{"formula": "Cd-doped InAs (F-43m, 2.8×10²⁰ cm⁻³, 1.56% of In sites substituted)", "case": "periodic array of neutral dopants, at the undoped r2SCAN+rVV10 lattice, no spin-orbit coupling", "xc": "TASK on r²SCAN geometries", "remark": "the same calculation in HSE06 missed its lab check", "increase in the optical gap ΔE_g,opt (undoped host, rigid bands, equal hole density) [eV]": 0.245, "optical effective mass of the undoped host at the same hole concentration in the rigid-band approximation [m₀]": 0.451, "unscreened free-carrier plasma energy from rigid emptying of the undoped host's valence bands to the same hole concentration [eV]": 0.922}